Simulation summary

DFT-r2SCAN run on a-InGaZnO₄ (low density, 4.75 g/cc), In atom (bonded to 5 O; 2.95 Å from the defect) at interstitial H (charge +1; as a hydroxyl; nearest metals Ga at 2.5 Å, Ga at 2.5 Å, Zn at 2.6 Å, In at 2.9 Å and In at 3.2 Å) (remark: not checked against measurements; a learned potential made the glass; the structure isn't a minimum in HSE06; without the cell's charged background, about 0.2 eV higher per unit of positive charge; with the core hole its sign may differ) finished: initial-state contribution to the In 1s binding energy shift from the average over In atoms in the defect-free film = 0.36 eV, initial-state In 1s core-level binding energy shift relative to the same atom in the defect-free structure = 0.17 eV